Relaxed structures from a DFT study of Ga on Mg's site next to Ti on Mg's site in MgO (Fm-3m)

They can include metastable forms, forms that only their symmetry keeps from distorting, and reference structures, such as a clean host or a free molecule. Many lattices were held, and may come from another functional. Learned potentials proposed many of the starting structures, and made any amorphous part.

A supercell with the defect (1 Ga, 78 Mg, 80 O and 1 Ti atoms, net moment 1 μB), relaxed in HSE06:
160
Lattice="4.2038 8.4076 -8.4076 8.4076 8.4076 4.2038 8.4076 -8.4076 4.2038" pbc="T T T"
Mg 4.2 6.269 -6.302
O 6.309 6.299 -6.3
Mg 6.366 8.408 -6.301
O 8.473 8.408 -6.262
O 8.416 2.094 -4.207
Mg 10.509 2.134 -4.2
O 12.572 2.237 -4.161
O 2.101 4.193 -4.195
Mg 4.198 4.187 -4.195
O 6.304 4.193 -4.204
Mg 8.407 4.202 -4.209
O 10.496 4.227 -4.203
Mg 12.608 4.248 -4.196
O 4.201 6.302 -4.213
Mg 6.305 6.298 -4.211
O 8.407 6.302 -4.209
Mg 10.511 6.311 -4.203
O 6.3 8.408 -4.221
Mg 8.421 8.408 -4.208
O 10.53 8.408 -4.195
O 8.407 10.513 -4.209
Mg 10.511 10.504 -4.203
O 10.496 12.588 -4.203
Mg 12.608 12.567 -4.196
O 12.572 14.577 -4.16
O 8.421 0 -2.114
Mg 10.504 0 -2.097
O 12.62 0 -2.134
O 2.059 2.092 -2.057
Mg 4.202 2.085 -2.083
O 6.313 2.096 -2.103
Mg 8.413 2.103 -2.107
O 10.509 2.104 -2.099
Mg 12.608 2.138 -2.098
O 14.717 2.109 -2.096
O 4.194 4.195 -2.104
Mg 6.303 4.197 -2.107
O 8.409 4.193 -2.114
Mg 10.509 4.217 -2.099
O 12.611 4.234 -2.079
Mg 14.716 4.22 -2.095
O 16.818 4.21 -2.099
O 6.298 6.299 -2.123
Mg 8.404 6.287 -2.123
O 10.509 6.314 -2.102
Mg 12.61 6.318 -2.087
O 14.716 6.315 -2.095
O 8.403 8.408 -2.147
Mg 10.521 8.408 -2.111
O 12.614 8.408 -2.09
Mg 14.712 8.407 -2.095
Mg 8.404 10.528 -2.123
O 10.509 10.501 -2.102
Mg 12.61 10.496 -2.087
O 14.716 10.5 -2.095
Mg 10.51 12.599 -2.098
O 12.611 12.58 -2.079
Mg 14.716 12.595 -2.095
O 16.818 12.605 -2.099
Mg 8.386 8.408 -0.147
Mg 6.327 -2.12 -0.001
O 8.417 -2.103 -0.005
Mg 10.511 -2.109 -0.001
Mg 4.35 0 0.022
O 6.353 0 0
Mg 8.421 0 -0.004
O 10.517 0 -0.011
Mg 12.612 0 -0.002
Mg 2.111 2.12 0.046
O 4.246 2.137 0.008
Mg 6.327 2.12 -0.001
O 8.417 2.103 -0.006
Mg 10.511 2.109 -0.001
O 12.609 2.105 -0.009
Mg 14.712 2.109 -0.007
Mg 4.212 4.209 0.001
O 6.312 4.21 -0.006
Mg 8.411 4.205 -0.01
O 10.509 4.215 0.009
Mg 12.605 4.221 0.008
O 14.712 4.214 0
Mg 16.815 4.205 -0.005
Mg 6.306 6.306 -0.024
O 8.401 6.274 -0.044
Mg 10.493 6.323 0.005
O 12.598 6.317 0.022
Mg 14.71 6.313 0.005
O 16.824 6.313 -0.003
Mg 18.916 6.273 0.004
O 10.492 8.408 0.012
Mg 12.582 8.408 0.038
O 14.714 8.408 0.006
Mg 16.812 8.408 -0.01
O 18.95 8.407 -0.01
Mg 10.493 10.492 0.004
O 12.599 10.498 0.022
Mg 14.71 10.502 0.005
O 2.453 0.001 0.098
O 8.311 8.408 1.749
Mg 6.306 -4.197 2.099
O 8.405 -4.194 2.094
Mg 10.5 -4.198 2.112
Mg 4.223 -2.105 2.102
O 6.323 -2.102 2.102
Mg 8.414 -2.1 2.098
O 10.511 -2.101 2.099
Mg 12.607 -2.107 2.094
Mg 6.336 0 2.121
O 8.422 0 2.101
Mg 10.511 0 2.097
O 12.598 0 2.08
Mg 14.691 0 2.07
Mg 4.223 2.105 2.102
O 6.323 2.102 2.102
Mg 8.414 2.1 2.098
O 10.51 2.101 2.1
Mg 12.607 2.107 2.094
O 14.705 2.109 2.081
Mg 6.306 4.197 2.099
O 8.405 4.193 2.094
Mg 10.5 4.198 2.112
O 12.601 4.213 2.1
Mg 14.711 4.21 2.096
O 16.816 4.214 2.09
O 6.301 6.304 2.096
Mg 8.363 6.289 2.092
O 10.466 6.315 2.147
Mg 12.609 6.323 2.121
O 14.72 6.312 2.101
Mg 16.82 6.305 2.097
O 18.917 6.304 2.105
O 12.603 8.408 2.124
Mg 14.729 8.408 2.094
Ti 10.269 8.408 2.343
O 14.668 0 4.134
O 10.518 -4.19 4.212
O 8.414 -2.091 4.207
Mg 10.516 -2.097 4.207
O 12.611 -2.102 4.197
Mg 8.418 0 4.209
O 10.514 0 4.204
Mg 12.606 0 4.184
O 8.414 2.091 4.207
Mg 10.516 2.097 4.207
O 12.611 2.102 4.197
Mg 14.714 2.101 4.18
O 16.809 2.134 4.16
O 10.518 4.19 4.212
Mg 12.62 4.199 4.205
O 14.72 4.198 4.197
Mg 16.818 4.203 4.194
O 12.654 6.271 4.212
Ga 8.414 8.407 4.199
Mg 10.519 6.287 4.25
Mg 14.709 0 6.241
Mg 12.615 -2.1 6.302
O 12.619 0 6.301
Mg 12.614 2.1 6.302
O 14.709 2.103 6.3
Mg 16.771 2.118 6.296

A supercell with the defect (1 Ga, 78 Mg, 80 O and 1 Ti atoms, net moment 3 μB), relaxed in HSE06:
160
Lattice="4.2038 8.4076 -8.4076 8.4076 8.4076 4.2038 8.4076 -8.4076 4.2038" pbc="T T T"
Mg 4.213 6.294 -6.299
O 6.312 6.306 -6.3
Mg 8.408 6.301 -6.303
Mg 6.318 8.408 -6.279
O 8.406 8.407 -6.305
O 8.373 2.127 -4.204
Mg 10.473 2.12 -4.204
O 2.1 4.199 -4.194
Mg 4.199 4.204 -4.2
O 6.298 4.208 -4.202
Mg 8.397 4.208 -4.204
O 10.509 4.203 -4.204
O 4.21 6.305 -4.19
Mg 6.303 6.305 -4.198
O 8.408 6.305 -4.203
Mg 10.507 6.305 -4.204
O 6.312 8.41 -4.193
Mg 8.409 8.407 -4.2
O 10.508 8.405 -4.205
O 8.406 10.509 -4.206
Mg 10.506 10.501 -4.205
O 10.508 12.579 -4.205
Mg 6.298 -0.002 -2.095
O 8.385 0.001 -2.089
Mg 10.492 0.005 -2.099
O 2.101 2.101 -2.098
Mg 4.204 2.103 -2.102
O 6.298 2.1 -2.1
Mg 8.398 2.102 -2.101
O 10.51 2.107 -2.099
Mg 12.611 2.116 -2.076
O 14.715 2.105 -2.103
O 4.201 4.202 -2.099
Mg 6.304 4.202 -2.102
O 8.407 4.203 -2.103
Mg 10.506 4.204 -2.099
O 12.611 4.204 -2.103
Mg 14.716 4.209 -2.1
O 6.308 6.307 -2.103
Mg 8.41 6.302 -2.105
O 10.512 6.303 -2.106
Mg 12.61 6.306 -2.103
O 14.709 6.305 -2.106
Mg 6.307 8.411 -2.103
O 8.411 8.408 -2.108
Mg 10.512 8.406 -2.106
O 12.61 8.404 -2.106
Mg 14.706 8.405 -2.111
Mg 8.41 10.515 -2.106
O 10.509 10.507 -2.103
Mg 12.609 10.503 -2.097
O 14.708 10.504 -2.102
Mg 16.808 10.509 -2.103
Mg 10.511 12.615 -2.094
O 12.611 12.593 -2.089
Mg 14.713 12.604 -2.1
O 12.627 0.017 -2.038
Mg 6.305 -2.105 0.001
O 8.4 -2.102 0.009
Mg 10.511 -2.099 0.017
Ga 0.04 0.04 0.001
O 2.112 0.01 0.001
Mg 4.22 -0.001 0.002
O 6.3 -0.001 0.004
Mg 8.403 -0.002 0.002
O 10.504 0.008 0.011
Mg 12.609 0 0.029
Mg 2.126 2.128 0.001
O 4.204 2.103 0.002
Mg 6.306 2.103 0
O 8.405 2.099 -0.004
Mg 10.507 2.102 0.003
O 12.612 2.109 0.01
Mg 14.714 2.105 0.005
Mg 4.211 4.211 0
O 6.305 4.199 -0.008
Mg 8.408 4.201 -0.004
O 10.512 4.202 -0.001
Mg 12.61 4.206 0.004
O 14.712 4.203 -0.002
Mg 16.813 4.203 -0.002
Mg 6.312 6.31 -0.019
O 8.418 6.302 -0.013
Mg 10.51 6.301 -0.005
O 12.61 6.304 -0.002
Mg 14.703 6.302 0
O 16.78 6.305 -0.003
Ti 18.956 6.345 -0.001
Mg 8.409 8.407 -0.029
O 10.517 8.407 -0.011
Mg 12.611 8.406 -0.004
O 14.695 8.408 0
Mg 16.75 8.426 0.002
O 18.758 8.495 -0.004
Mg 10.51 10.512 -0.004
O 12.607 10.506 0.005
Mg 14.699 10.519 0.001
O 6.309 6.316 2.019
O 8.424 8.423 2.039
O 4.204 -4.204 2.102
Mg 6.302 -4.203 2.099
O 8.407 -4.204 2.104
Mg 10.51 -4.202 2.1
O 6.302 -2.104 2.104
Mg 8.403 -2.101 2.101
O 10.506 -2.102 2.104
Mg 12.612 -2.104 2.104
Mg 6.304 -0.001 2.103
O 8.402 -0.002 2.103
Mg 10.505 0.002 2.104
O 12.612 0.001 2.105
Mg 4.208 2.106 2.104
O 6.303 2.099 2.1
Mg 8.405 2.094 2.093
O 10.51 2.098 2.101
Mg 12.613 2.104 2.104
O 14.716 2.106 2.1
O 4.207 4.207 2.101
Mg 6.311 4.21 2.096
O 8.41 4.184 2.086
Mg 10.512 4.195 2.099
O 12.613 4.204 2.102
Mg 14.715 4.207 2.101
O 16.818 4.211 2.099
Mg 8.413 6.29 2.099
O 10.515 6.305 2.099
Mg 12.612 6.302 2.102
O 14.708 6.306 2.104
Mg 16.819 6.312 2.105
Mg 10.522 8.406 2.078
O 12.609 8.406 2.106
O 18.927 6.309 2.184
O 8.417 -6.295 4.205
Mg 8.406 -4.185 4.204
O 10.51 -4.201 4.204
O 8.405 -2.101 4.202
Mg 10.51 -2.099 4.201
O 12.606 -2.102 4.194
Mg 8.406 -0.003 4.201
O 10.505 -0.003 4.198
Mg 12.613 -0.002 4.2
O 14.714 0.009 4.19
O 8.408 2.084 4.201
Mg 10.518 2.089 4.202
O 12.617 2.096 4.202
Mg 14.715 2.102 4.198
O 16.818 2.11 4.193
Mg 8.427 4.139 4.2
O 10.535 4.171 4.204
Mg 12.617 4.194 4.205
O 14.714 4.204 4.203
Mg 16.817 4.21 4.2
O 8.495 6.148 4.209
Mg 10.527 6.268 4.205
O 12.61 6.305 4.206
Mg 12.613 -2.099 6.297
O 12.593 0 6.292
Mg 14.703 0.01 6.298
O 14.715 2.109 6.301
Mg 16.815 2.116 6.281
